[AMSET without the carriers' screening of phonons (r2SCAN's bands fitted to HSE06's, with spin-orbit coupling)] CdBe₂Se₃ (space group Cmc2₁, orthorhombic), temperature: 900, bands: hse06, carriers: electrons, doping: 19: mobility of electrons at 900 K by AMSET = 27 cm²/(V s), mobility of electrons at 900 K by AMSET along the second-best axis = 27 cm²/(V s), share of polar phonons in the pure crystal's scattering of electrons at 900 K = 96 %, rate at which polar phonons scatter electrons in the pure crystal at 900 K = 169.6 per ps, mobility with 10¹⁹ electrons per cm³ at 900 K by AMSET = 22 cm²/(V s), conductivity with 10¹⁹ electrons per cm³ at 900 K by AMSET = 35 S/cm